HCOO on Ru(10-11), 0.93 nm² surface supercell
functional: RPBE//rev-vdW-DF2
mean formation energy per adsorbate (1.1 per nm², against H2O(g), CH4(g) and H2(g)): 1.34 eV
mean formation energy per adsorbate (2.2 per nm², against H2O(g), CH4(g) and H2(g)): 1.35 eV
mean formation energy per adsorbate (3.2 per nm², against H2O(g), CH4(g) and H2(g)): 1.47 eV
mean formation energy per adsorbate (4.3 per nm², against H2O(g), CH4(g) and H2(g)): 1.49 eV
mean formation energy per adsorbate (5.4 per nm², against H2O(g), CH4(g) and H2(g)): 1.58 eV
mean formation energy per adsorbate (6.5 per nm², against H2O(g), CH4(g) and H2(g)): 1.66 eV

Rh_5/α-cristobalite SiO2(101), F coverage 4.9 per nm², most stable flat-lying geometry
functional: r2SCAN+rVV10
shortest Rh-Rh distance within the cluster: 2.33 Å
shortest distance to a surface F atom: 2.29 Å
net Bader charge on the cluster: 0.42 e
net Hirshfeld spin moment on the cluster: 5.0 μB
adhesion energy against the free cluster frozen in this shape (positive if bound): 1.30 eV

gaseous SbHBr⁺, singlet, cation of: bromohydridoantimony
functional: ωB97X-D3(BJ)
Sb-H distance: 1.704 Å
Sb-Br distance: 2.373 Å
Br-Sb-H angle: 94 degrees

bare TiSi2 (C54) (001), reaction [C6H6N]* + Ru(tmm)(CO)3 → [C6H6N]Ru(tmm)(CO)2* + CO (Ru(tmm)(CO)3 = tricarbonyl(trimethylenemethane)ruthenium) at a full inhibitor layer of aniline (bound by aniline → C6H6N* + H*; 4.5 per nm²), 1.57 nm² surface unit cell
functional: rev-vdW-DF2//r2SCAN+rVV10
remark: not checked against measurements; from a constrained structure, not a true saddle; the slab has a lower form
transition-state energy (relative to the separated reactants): 6.05 eV
activation barrier (from the adsorbed state): 6.39 eV